First-principles data

ordered Mg0.75Zn0.25O (Pmmm) (-1% biaxial strain in the (100) plane) was studied in rigid-ion Morse (force field), where its strain energy per atom equals 2.096 meV per atom and its avg. in-plane stress (+ = tension) equals -3.615 GPa.
Within evGW0@PBEsol, Cs2SiF6 (cesium silicofluoride) (Fm-3m) (+2% biaxial strain in the (111) plane, other dimensions held) is found to have a theoretical bandgap of 11.30 eV.
Within r2SCAN+SOC, TiMnRh2 (P4/mmm) (remark: not the ground state) is found to have a magnetization M of 1.18 μ_B/atom.
Within r2SCAN, CsUAuTe3 (Cmcm) (+1.2% biaxial strain in the (010) plane) is found to have a volume of 36.8 Å³ per atom.
Within LMBJ, ZnGa2SnO6 (R3) is found to have a theoretical bandgap of 3.90 eV.
AgNCO (P21/m) was studied in HSE06+D3, where its theoretical bandgap equals 4.48 eV.
Within GAM, V4FeAl2O (P-3m1) is found to have an electronic DOS in a window of about ±0.2 eV centered on the Fermi energy of 0.687 states/eV per atom.
Within r2SCAN, V4PbC2As (P-6m2) (on the lattice of V4GaC2As) is found to have an electronic DOS in a window of about ±0.2 eV centered on the Fermi energy of 0.591 states/eV per atom, a polycrystalline shear modulus in the Voigt-Reuss-Hill approximation of 123.5 GPa, an aggregate Young's modulus Y (VRH) of 320.1 GPa, a second-order elastic constant C11 of 408.3 GPa, a second-order elastic constant C12 of 166.8 GPa and a second-order elastic constant C13 of 200.8 GPa.
Sr2Au3Ag4 (Fmmm) (+0.75% uniaxial strain along [001]) was studied in PBEsol, where its electronic DOS in a window of about ±0.2 eV centered on the Fermi energy equals 0.331 states/eV per atom, its strain energy per atom equals 0.429 meV per atom and its uniaxial stress σ (positive in tension) equals 0.739 GPa.
Within RPA@r2SCAN, Cr2C (dichromium carbide) (Pnnm) is found to have a formation energy per atom of -0.13 eV atom⁻¹.
Within optB88-vdW, GaBP2 (P-4m2) (on the lattice of GaBAs2) is found to have a theoretical bandgap of 0.77 eV.
GdZn2Ge2 (I4/mmm) (on the lattice of GdCu2Ge2) was studied in PBEsol, where its average nearest-neighbor distance equals 2.532 angstrom and its average of the 4 shortest interatomic distances from the Zn site equals 2.434 angstrom.
Within HSE06, NaHSe (sodium hydroselenide) (P2_1/m) is found to have a formation energy per atom of -0.66 eV atom⁻¹. As measured, NaHSe (phase not stated) has a formation enthalpy of -27.8 kcal/mol, or -0.402 eV/atom (298 K).
Within MACE-MPA-0 (machine-learned potential), MgTaRh2 (Fm-3m) is found to have a volume of 15.5 Å³ per atom.
Within HSE06+D3(BJ), gray As (R-3m) (+1.5% uniaxial strain along [11-20]) is found to have a theoretical bandgap of 0.00 eV. Measurements on unstrained As (amorphous) find a band gap of 1.18 eV (300 K).
Within MACE-MPA-0 (machine-learned potential), Ca2BiI (P4/mmm) (P2/m order with 67% unlike pairs) is found to have a volume of 34.8 Å³ per atom.